Calculated properties

At the r²SCAN+D4 level, monoclinic Se₆Br₄ [C2/m] shows a magnetization M of 0.0 μB/atom. At the r²SCAN level, cubic Y₂GeS₄ [Fd3̄m] shows a density ρ of 3.49 g/cm³, an energy above the lowest-energy combination of other phases of 100 meV/atom and a cohesive energy of 5.13 eV/atom.